[LDA] B1 MgO with 6 substitutional Be on the Mg sublattice per 16-formula-unit supercell, lowest-energy configuration found, zero stress, space group P1, pseudocubic axes with a ≤ b ≤ c (remark: not checked against measurements; the rock-salt cell is probably only metastable; the rock-salt cell is far from its ideal form; includes local shifts around the defects): mean Mg polar displacement ⟨ua⟩ = 0.218 angstrom, mean Mg polar displacement ⟨ub⟩ = 0.215 angstrom, mean polar off-centring of magnesium along the c axis = 0.085 angstrom, polarization P from ionic displacements and formal charges = 16.7 μC/cm²
[LDA] B1 MgO with 4 substitutional Ba on the Mg sublattice per 16-formula-unit supercell, P1, one SQS, σij = 0, pseudocubic frame with a ≤ b ≤ c (remark: not checked against measurements; the rock-salt cell is probably only metastable; the rock-salt cell is partly reconstructed; includes local shifts around the defects): mean Mg polar displacement ⟨ua⟩ = 0.019 angstrom, mean Mg polar displacement ⟨ub⟩ = 0.166 angstrom, mean polar off-centring of magnesium along the c axis = 0.106 angstrom, polarization P from ionic displacements and formal charges = 24.2 μC/cm²
[GGA-PBEsol] a (001) superlattice of rock-salt MgO and BeO, 1 and 1 cation planes in turn, stress-free, space group P21, pseudocubic axes a ≤ b (remark: not checked against measurements; the rock-salt cell is probably only metastable): mean Mg polar displacement ⟨ua⟩ = 0.160 angstrom, mean Mg polar displacement ⟨ub⟩ = 0.000 angstrom, mean polar off-centring of magnesium along the c axis = 0.000 angstrom, polarization P from ionic displacements and formal charges = 56.8 μC/cm²
[LDA] B1 MgO with 1 substitutional Be on the Mg sublattice per 16-formula-unit supercell, (111) film clamped to the lattice of TiN, space group Cm, pseudocubic axes a ≤ b ≤ c (remark: not checked against measurements; includes local shifts around the defects): mean Mg polar displacement ⟨ua⟩ = 0.017 angstrom, mean Mg polar displacement ⟨ub⟩ = 0.017 angstrom, mean polar off-centring of magnesium along the c axis = 0.017 angstrom, polarization P from ionic displacements and formal charges = 11.1 μC/cm²
[GGA-PBEsol] (111) MgO/BeO superlattice in the rock-salt structure, alternating 2 and 1 cation layers, stress-free, space group P1, pseudocubic axes with a ≤ b ≤ c (remark: not checked against measurements; the rock-salt cell is probably only metastable; the rock-salt cell is far from its ideal form; functionals give different space groups): mean Mg polar displacement ⟨ua⟩ = 0.098 angstrom, mean Mg polar displacement ⟨ub⟩ = 0.094 angstrom, mean polar off-centring of magnesium along the c axis = 0.151 angstrom, polarization P from ionic displacements and formal charges = 45.9 μC/cm²
[LDA] B1 MgO with 4 substitutional Ca on the Mg sublattice per 16-formula-unit supercell, P1, one SQS, σij = 0, pseudocubic frame with a ≤ b ≤ c (remark: not checked against measurements; includes local shifts around the defects): mean Mg polar displacement ⟨ua⟩ = 0.000 angstrom, mean Mg polar displacement ⟨ub⟩ = 0.001 angstrom, mean polar off-centring of magnesium along the c axis = 0.000 angstrom, polarization P from ionic displacements and formal charges = 0.0 μC/cm²
[LDA] a (001) superlattice of rock-salt MgO and BeO, 7 and 1 cation planes in turn, stress-free, space group Pmc21, pseudocubic axes a ≤ b (remark: not checked against measurements; functionals give different space groups): mean Mg polar displacement ⟨ua⟩ = 0.000 angstrom, mean Mg polar displacement ⟨ub⟩ = 0.038 angstrom, mean polar off-centring of magnesium along the c axis = 0.000 angstrom, polarization P from ionic displacements and formal charges = 13.1 μC/cm²